Crystal; Case; Theory; Remark; Interatomic distance across the newly formed Hf–N bond in the relaxed product [Å]
amorphous Si3N4 with 4.3×10¹⁴ cm⁻² NH2 and 4.3×10¹⁴ cm⁻² NH; reaction N-H* + Hf(OiPr)4 → N-Hf(OiPr)3* + iPrOH (Hf(OiPr)4 = tetraisopropoxohafnium), 2.33 nm² surface unit cell; r2SCAN+rVV10; "its edge-sharing tetrahedra may be unusually reactive; one patch of a glass that a learned potential made; the slab has a lower form"; 2.07